Calculated properties

amorphous Ga2O3, O atom (bonded to 3 Ga; 3.06 Å from the defect) at an O vacancy (charge 0; the missing O was bonded to 3 Ga; nearest metals Ga at 1.5 Å, Ga at 1.6 Å, Ga at 2.1 Å, Ga at 3.2 Å and Ga at 3.4 Å) by LAK on r2SCAN geometries (remark: such values missed their lab check; a learned potential made the glass) → quadrupole coupling C_Q of ¹⁷O 5.54 MHz
a-In-Ga-O (cation ratio In:Ga = 1:2), O atom (bonded to 1 In and 2 Ga at 1.82 to 2.10 Å), quenched sample no. 5, free of defects by LAK on r2SCAN geometries (remark: such values missed their lab check; a learned potential made the glass) → quadrupole coupling C_Q of ¹⁷O 5.77 MHz
amorphous In-Ga-Zn-O (In:Ga:Zn = 1:2:1), O atom (bonded to 1 In, 2 Ga and 1 Zn; to 1 In, 1 Ga and 1 Zn without the defect; 3.33 Å from the defect) at interstitial H (charge -1; as a hydroxyl; nearest metals Ga at 2.3 Å, Ga at 2.3 Å, Zn at 2.8 Å, Zn at 3.0 Å and In at 3.0 Å) by HSE06 on r2SCAN geometries (remark: such values missed their lab check; a learned potential made the glass; metals trap two of the electrons, and in HSE06 such forms are almost never as stable as charge +1; includes a lasting rearrangement of the glass) → quadrupole coupling C_Q of ¹⁷O 1.57 MHz
a-In-Zn-O (cation ratio In:Zn = 5:1), O atom (bonded to 4 In; 3.58 Å from the defect) at interstitial H (charge -1; as a hydroxyl; nearest metals Zn at 2.4 Å, Zn at 2.4 Å, Zn at 2.5 Å, In at 2.5 Å and In at 3.1 Å) by HSE06 on r2SCAN geometries (remark: such values missed their lab check; a learned potential made the glass; metals trap two of the electrons, and in HSE06 such forms are almost never as stable as charge +1; includes a lasting rearrangement of the glass) → quadrupole coupling C_Q of ¹⁷O -2.55 MHz
amorphous In-Ga-Zn-O (In:Ga:Zn = 5:1:6), O atom (bonded to 2 In and 2 Zn at 1.95 to 2.25 Å), quenched sample no. 7, free of defects by r2SCAN with semicore states (remark: such values missed their lab check; a learned potential made the glass) → quadrupole coupling C_Q of ¹⁷O -1.98 MHz
amorphous In-Ga-Zn oxide (In:Ga:Zn = 2:1:2), O atom (bonded to 3 In and 1 Zn at 1.96 to 2.50 Å), defect-free, quenched sample 7 by r2SCAN with semicore states (remark: such values missed their lab check; a learned potential made the glass; the sign means little, as η is near 1) → quadrupole coupling C_Q of ¹⁷O -1.21 MHz
a-In-Ga-O (cation ratio In:Ga = 1:5), O atom (bonded to 3 Ga; 2.48 Å from the defect) at an O vacancy holding two H (charge 0; as two H on metals; the missing O was bonded to 1 In and 2 Ga; nearest metals Ga at 1.6 Å, Ga at 2.1 Å, In at 2.4 Å, Ga at 3.2 Å and Ga at 3.6 Å) by HSE06 on r2SCAN geometries (remark: such values missed their lab check; a learned potential made the glass) → quadrupole coupling C_Q of ¹⁷O 5.63 MHz
a-Ga-Zn-O (cation ratio Ga:Zn = 5:1), O atom (bonded to 2 Ga and 1 Zn at 1.81 to 2.03 Å), quenched sample no. 6, free of defects by r2SCAN with semicore states (remark: such values missed their lab check; a learned potential made the glass; the sign means little, as η is near 1) → quadrupole coupling C_Q of ¹⁷O -5.03 MHz
amorphous In-Ga-Zn-O (In:Ga:Zn = 3:1:1), O atom (bonded to 3 In and 1 Ga at 1.84 to 2.48 Å), quenched sample no. 5, free of defects by r2SCAN with semicore states (remark: such values missed their lab check; a learned potential made the glass) → quadrupole coupling C_Q of ¹⁷O 3.30 MHz
amorphous In-Ga-Zn-O (In:Ga:Zn = 2:3:1), O atom (bonded to 2 In, 1 Ga and 1 Zn; 2.52 Å from the defect) at interstitial H (charge -1; as H on metal; nearest metals Ga at 1.9 Å, Ga at 2.0 Å, In at 2.0 Å, Zn at 2.6 Å and In at 3.3 Å) by r²SCAN (remark: such values missed their lab check; a learned potential made the glass; usually not the lowest form at this charge) → quadrupole coupling C_Q of ¹⁷O -1.59 MHz, field-gradient asymmetry η 0.47
a-Ga-Zn-O (cation ratio Ga:Zn = 2:1), O atom (neighbours Ga at 1.83 Å (which has 4 O), Ga at 1.87 Å (4 O), Zn at 1.97 Å (4 O); 2.84 Å from the defect) at an O vacancy holding one H (charge +1; as H on metal; the missing O was bonded to 3 Ga; nearest metals Ga at 1.8 Å, Ga at 1.9 Å, Ga at 2.9 Å, Ga at 3.5 Å and Zn at 3.5 Å) by HSE06 on r2SCAN geometries (remark: such values missed their lab check; a learned potential made the glass; the sign means little, as η is near 1) → quadrupole coupling C_Q of ¹⁷O 5.84 MHz, field-gradient asymmetry η 0.95
a-In-Ga-O (cation ratio In:Ga = 2:1), O atom (bonded to 2 In and 1 Ga at 1.81 to 2.17 Å), quenched sample no. 6, free of defects by r2SCAN with semicore states (remark: such values missed their lab check; a learned potential made the glass) → quadrupole coupling C_Q of ¹⁷O 5.99 MHz
amorphous In-Ga-Zn oxide (In:Ga:Zn = 10:1:1), O atom (bonded to 4 In; 2.58 Å from the defect) at interstitial H (charge +1; as a hydroxyl; nearest metals In at 2.5 Å, In at 2.6 Å, In at 2.6 Å, In at 2.8 Å and In at 3.1 Å) by LAK on r2SCAN geometries (remark: such values missed their lab check; a learned potential made the glass; includes a lasting rearrangement of the glass) → quadrupole coupling C_Q of ¹⁷O -2.12 MHz
a-In-Zn-O (cation ratio In:Zn = 2:1), O atom (neighbours Zn at 1.98 Å (which has 4 O), In at 2.17 Å (5 O), In at 2.21 Å (6 O), In at 2.32 Å (6 O); 2.87 Å from the defect) at interstitial H (charge -1; as H on metal; nearest metals In at 1.8 Å, Zn at 2.2 Å, Zn at 2.5 Å, In at 2.7 Å and In at 3.0 Å) by r²SCAN (remark: such values missed their lab check; a learned potential made the glass; usually not the lowest form at this charge; includes a lasting rearrangement of the glass; the sign means little, as η is near 1) → quadrupole coupling C_Q of ¹⁷O -2.41 MHz, field-gradient asymmetry η 0.82
a-In-Zn-O (cation ratio In:Zn = 1:2), O atom (bonded to 1 In and 3 Zn; 3.18 Å from the defect) at an O vacancy holding two H (charge 0; as two H on metals; the missing O was bonded to 2 In and 2 Zn; nearest metals Zn at 1.9 Å, In at 2.4 Å, Zn at 2.6 Å, In at 2.8 Å and Zn at 3.0 Å) by HSE06 on r2SCAN geometries (remark: such values missed their lab check; a learned potential made the glass) → quadrupole coupling C_Q of ¹⁷O -2.53 MHz
amorphous Ga-Zn oxide (Ga:Zn = 1:2), O atom (bonded to 1 Ga and 2 Zn; to 1 Ga and 3 Zn without the defect; 3.66 Å from the defect) at interstitial H (charge -1; as H on metal; nearest metals Zn at 1.7 Å, Zn at 1.7 Å, Zn at 2.6 Å, Ga at 2.7 Å and Zn at 2.7 Å) by HSE06 on r2SCAN geometries (remark: such values missed their lab check; a learned potential made the glass; usually not the lowest form at this charge) → quadrupole coupling C_Q of ¹⁷O 2.88 MHz
a-Ga-Zn-O (cation ratio Ga:Zn = 1:5), O atom (bonded to 4 Zn; 3.36 Å from the defect) at an O vacancy holding two H (charge 0; as two H on metals; the missing O was bonded to 1 Ga and 3 Zn; nearest metals Ga at 1.8 Å, Zn at 2.0 Å, Zn at 2.7 Å, Zn at 2.8 Å and Zn at 3.1 Å) by LAK on r2SCAN geometries (remark: such values missed their lab check; a learned potential made the glass; the sign means little, as η is near 1) → quadrupole coupling C_Q of ¹⁷O 1.61 MHz
amorphous In-Ga-Zn-O (In:Ga:Zn = 1:4:1), O atom (bonded to 1 In and 2 Ga; 2.98 Å from the defect) at interstitial H (charge -1; as H on metal; nearest metals Ga at 1.6 Å, Ga at 1.8 Å, Zn at 2.8 Å, Ga at 3.1 Å and In at 3.2 Å) by HSE06 on r2SCAN geometries (remark: such values missed their lab check; a learned potential made the glass; usually not the lowest form at this charge) → quadrupole coupling C_Q of ¹⁷O 5.38 MHz
amorphous In-Ga-Zn-O (In:Ga:Zn = 2:1:3), O atom (bonded to 2 In, 1 Ga and 1 Zn; to 1 In, 1 Ga and 1 Zn without the defect; 3.96 Å from the defect) at an O vacancy with one H 2.2 Å away (charge -1; as H on metal; the missing O was bonded to 1 Ga and 2 Zn; the metals nearest to the vacant site are In at 1.6 Å, In at 1.8 Å, Ga at 2.5 Å, Zn at 2.6 Å and Zn at 3.2 Å) by HSE06 on r2SCAN geometries (remark: such values missed their lab check; a learned potential made the glass; the structure isn't a minimum in HSE06; metals trap two of the electrons, and in HSE06 such forms are almost never as stable as charge +1; includes a lasting rearrangement of the glass) → quadrupole coupling C_Q of ¹⁷O 3.41 MHz
amorphous In-Ga-Zn-O (In:Ga:Zn = 1:3:6), O atom (of a hydroxyl; neighbours Zn at 2.03 Å (which has 5 O), Zn at 2.19 Å (4 O), In at 2.28 Å (6 O); H at 0.982 Å; 0.98 Å from the defect) at an O vacancy holding two H (charge +2; as one H on metal and a hydroxyl; the missing O was bonded to 2 Ga and 1 Zn; nearest metals Ga at 1.8 Å, Ga at 1.9 Å, Zn at 2.6 Å, Zn at 3.2 Å and Ga at 3.4 Å) by r²SCAN (remark: such values missed their lab check; a learned potential made the glass) → quadrupole coupling C_Q of ¹⁷O -5.03 MHz, field-gradient asymmetry η 0.58
a-In-Zn-O (cation ratio In:Zn = 1:5), O atom (bonded to 4 Zn; 3.56 Å from the defect) at interstitial H (charge -1; as a hydroxyl; nearest metals Zn at 2.3 Å, Zn at 2.5 Å, Zn at 2.5 Å, Zn at 2.5 Å and In at 2.8 Å) by LAK on r2SCAN geometries (remark: such values missed their lab check; a learned potential made the glass; it may ionize in a larger cell; metals trap two of the electrons, and in HSE06 such forms are almost never as stable as charge +1; includes a lasting rearrangement of the glass) → quadrupole coupling C_Q of ¹⁷O 2.61 MHz
a-In-Zn-O (cation ratio In:Zn = 1:1), O atom (bonded to 2 In and 2 Zn at 1.96 to 2.24 Å), quenched sample no. 7, free of defects by LAK on r2SCAN geometries (remark: such values missed their lab check; a learned potential made the glass) → quadrupole coupling C_Q of ¹⁷O -2.65 MHz
amorphous In-Ga-Zn-O (In:Ga:Zn = 1:1:4), O atom (bonded to 1 Ga and 2 Zn; 2.70 Å from the defect) at interstitial H (charge -1; as H on metal; nearest metals Zn at 1.6 Å, Zn at 1.7 Å, In at 2.9 Å, In at 2.9 Å and Zn at 3.0 Å) by r²SCAN (remark: such values missed their lab check; a learned potential made the glass; usually not the lowest form at this charge) → quadrupole coupling C_Q of ¹⁷O 4.28 MHz, field-gradient asymmetry η 0.15
amorphous In-Ga-Zn-O (In:Ga:Zn = 1:1:2), O atom (bonded to 1 In, 1 Ga and 1 Zn at 1.82 to 2.02 Å), quenched sample no. 7, free of defects by r2SCAN with semicore states (remark: such values missed their lab check; a learned potential made the glass) → quadrupole coupling C_Q of ¹⁷O 5.46 MHz
a-Ga-Zn-O (cation ratio Ga:Zn = 1:1), O atom (bonded to 3 Zn; to 1 Ga and 2 Zn without the defect; 1.54 Å from the defect) at interstitial H (charge -1; as a hydroxyl; nearest metals Zn at 2.2 Å, Zn at 2.3 Å, Zn at 2.4 Å, Zn at 2.5 Å and Zn at 2.8 Å) by r²SCAN (remark: such values missed their lab check; a learned potential made the glass; metals trap two of the electrons; includes a lasting rearrangement of the glass) → quadrupole coupling C_Q of ¹⁷O 2.83 MHz, field-gradient asymmetry η 0.46
amorphous In-Ga-Zn-O (In:Ga:Zn = 4:1:1), O atom (bonded to 2 In and 1 Ga; 3.33 Å from the defect) at interstitial H (charge -1; as H on metal; nearest metals Zn at 1.6 Å, In at 1.9 Å, Ga at 2.8 Å, In at 2.9 Å and Ga at 3.0 Å) by LAK on r2SCAN geometries (remark: such values missed their lab check; a learned potential made the glass; usually not the lowest form at this charge; includes a lasting rearrangement of the glass) → quadrupole coupling C_Q of ¹⁷O 2.15 MHz
amorphous In-Ga-Zn oxide (In:Ga:Zn = 3:2:1), O atom (bonded to 2 In, 1 Ga and 1 Zn at 1.97 to 2.18 Å), defect-free, quenched sample 5 by r2SCAN with semicore states (remark: such values missed their lab check; a learned potential made the glass) → quadrupole coupling C_Q of ¹⁷O -2.19 MHz
reduced-density amorphous InGaZnO4 (ρ = 4.75 g cm⁻³), O atom (bonded to 1 Ga and 2 Zn; 2.88 Å from the defect) at an O vacancy holding two H (charge 0; as two H on metals; the missing O was bonded to 1 In and 3 Zn; nearest metals Zn at 1.8 Å, In at 1.9 Å, Zn at 2.0 Å, Zn at 3.2 Å and Zn at 3.2 Å) by HSE06 on r2SCAN geometries (remark: such values missed their lab check; a learned potential made the glass; includes a lasting rearrangement of the glass) → quadrupole coupling C_Q of ¹⁷O 5.31 MHz
amorphous In-Ga-Zn-O (In:Ga:Zn = 2:1:1), O atom (bonded to 2 In and 1 Ga; to 3 In and 1 Ga without the defect; 2.68 Å from the defect) at an O vacancy holding two H (charge +2; as one H on metal and a hydroxyl; the missing O was bonded to 1 In, 2 Ga and 1 Zn; nearest metals Ga at 1.7 Å, Zn at 2.0 Å, In at 2.2 Å, Ga at 2.9 Å and In at 3.8 Å) by r²SCAN (remark: such values missed their lab check; a learned potential made the glass) → quadrupole coupling C_Q of ¹⁷O 4.56 MHz, field-gradient asymmetry η 0.55
a-In-Zn-O (cation ratio In:Zn = 1:3), O atom (bonded to 2 In and 2 Zn; 2.53 Å from the defect) at an O vacancy with one H 3.4 Å away (charge -1; as H on metal; the missing O was bonded to 3 In and 1 Zn; the metals nearest to the vacant site are In at 1.7 Å, Zn at 2.0 Å, Zn at 2.2 Å, Zn at 2.7 Å and Zn at 3.0 Å) by LAK on r2SCAN geometries (remark: such values missed their lab check; a learned potential made the glass; it may ionize in a larger cell; metals trap two of the electrons, and in HSE06 such forms are almost never as stable as charge +1) → quadrupole coupling C_Q of ¹⁷O -2.69 MHz